{"compound": "clean ruthenium (0001) surface", "system": "bis(ethylcyclopentadienyl)ruthenium adsorbed on a full inhibitor layer of C6H6 (bound by C6H6 → C6H6*; 2.5 per nm²), 1.57 nm² cell", "method": "optB88-vdW//r²SCAN+rVV10", "remark": "not checked against measurements", "adsorption energy for molecular (undissociated) adsorption, negative if favourable [eV]": -0.95}
{"compound": "a-SiO2 with an OH site density of 4.1 sites/nm²", "system": "tricarbonyl(trimethylenemethane)ruthenium adsorbed on a full inhibitor layer of CF3COOH (bound by CF3COOH + OH* → C2O2F3* + H2O; 3.4 per nm²), 1.45 nm² cell", "method": "rev-vdW-DF2//r²SCAN+rVV10", "remark": "not checked against measurements; one patch of a glass that a learned potential made; the slab has a lower form", "adsorption energy for molecular (undissociated) adsorption, negative if favourable [eV]": -0.50}
{"compound": "clean copper (111) surface", "system": "(2,4-dimethylpentadienyl)(ethylcyclopentadienyl)ruthenium adsorbed, 0.88 nm² cell", "method": "r²SCAN+rVV10", "remark": "crowded by its periodic images", "adsorption energy for molecular (undissociated) adsorption, negative if favourable [eV]": -1.16}
{"compound": "a-HfO2 with an OH site density of 6.7 sites/nm²", "system": "HfCl4 adsorbed on a full inhibitor layer of butylamine (bound by BuNH2 + OH* → C4H10N* + H2O; 4.2 per nm²), 1.19 nm² cell", "method": "optB88-vdW//r²SCAN+rVV10", "remark": "not checked against measurements; it binds more strongly between the inhibitors; one patch of a glass that a learned potential made", "adsorption energy for molecular (undissociated) adsorption, negative if favourable [eV]": -0.75}
{"compound": "bare TiN(100)", "system": "bis(ethylcyclopentadienyl)ruthenium adsorbed on a full inhibitor layer of ethanol (bound by EtOH → C2H5O* + ½ H2; 6.7 per nm²), less one molecule per cell,, 1.78 nm² cell", "method": "optB88-vdW//r²SCAN+rVV10", "remark": "not checked against measurements; its electronic state is in doubt", "adsorption energy for molecular (undissociated) adsorption, negative if favourable [eV]": -0.91}
{"compound": "a-Al2O3 with an OH site density of 7.2 sites/nm²", "system": "MoOCl4 adsorbed on a full inhibitor layer of aniline (bound by aniline + OH* → C6H6N* + H2O; 4.5 per nm²), less one molecule per cell,, 1.11 nm² cell", "method": "r²SCAN+rVV10", "remark": "not checked against measurements; includes a rearrangement of the surface; one patch of a glass that a learned potential made; the slab has a lower form", "adsorption energy for molecular (undissociated) adsorption, negative if favourable [eV]": -1.25}
{"compound": "amorphous Si3N4 with surface densities of 4.3 NH2 and 4.3 NH per nm²", "system": "GeH4 adsorbed, 1.16 nm² cell", "method": "r²SCAN+rVV10", "remark": "not checked against measurements; one patch of a glass that a learned potential made; the slab has a lower form", "adsorption energy for molecular (undissociated) adsorption, negative if favourable [eV]": -0.34}
{"compound": "hydroxylated m-ZrO2(-111) with 4.5 bridging OH/nm²", "system": "bis(ethylcyclopentadienyl)ruthenium adsorbed on a full inhibitor layer of acetylacetone (enol) (bound by Hacac + OH* → C5H7O2* + H2O; 3.0 per nm²), less one molecule per cell,, 1.33 nm² cell", "method": "ωB97M-V//r²SCAN+rVV10", "remark": "not checked against measurements; the reference layer relaxed to a lower form", "adsorption energy for molecular (undissociated) adsorption, negative if favourable [eV]": -1.05}
{"compound": "clean molybdenum (110) surface", "system": "tricarbonyl(cycloheptatriene)molybdenum adsorbed on a full inhibitor layer of bis(dimethylamino)dimethylsilane (bound by SiMe2(NMe2)2 → SiC6H17N2* + ½ H2; 2.0 per nm²), less one molecule per cell,, 1.54 nm² cell", "method": "rev-vdW-DF2//r²SCAN+rVV10", "remark": "not checked against measurements; the adsorbed molecule has taken so much charge that it has all but reacted", "adsorption energy for molecular (undissociated) adsorption, negative if favourable [eV]": -5.26}
{"compound": "bare W(110)", "system": "(cyclopentadienyl)tris(dimethylamido)zirconium adsorbed on a full inhibitor layer of aniline (bound by aniline → C6H6N* + ½ H2; 2.0 per nm²), less one molecule per cell,, 1.48 nm² cell", "method": "optB88-vdW//r²SCAN+rVV10", "remark": "not checked against measurements", "adsorption energy for molecular (undissociated) adsorption, negative if favourable [eV]": -1.35}
{"compound": "disordered RuO2 layer on Ru(0001), with 3.8 OH per nm² (a model of ruthenium's native oxide)", "system": "bis(dimethylamino)dimethylsilane adsorbed, 1.57 nm² cell", "method": "rev-vdW-DF2//r²SCAN+rVV10", "remark": "not checked against measurements; includes a change of the surface's moments; includes a rearrangement of the surface; its electronic state is in doubt; one patch of a glass that a learned potential made", "adsorption energy for molecular (undissociated) adsorption, negative if favourable [eV]": -1.32}
{"compound": "bare C54-TiSi2(001)", "system": "aniline adsorbed, 1.57 nm² cell", "method": "r²SCAN+rVV10", "remark": "not checked against measurements; includes a rearrangement of the surface; the slab has a lower form", "adsorption energy for molecular (undissociated) adsorption, negative if favourable [eV]": -1.75}